1. cubic K2AgRhF6 in Fm-3m, #225: r2SCAN EFG tensor eigenvalue Vzz for K 0.00 ×10²¹ V/m², EFG tensor eigenvalue Vzz for Ag 0.00 ×10²¹ V/m², EFG tensor eigenvalue Vzz for Rh 0.00 ×10²¹ V/m², EFG tensor eigenvalue Vzz for F 15.3 ×10²¹ V/m², EFG asymmetry (F) 0.00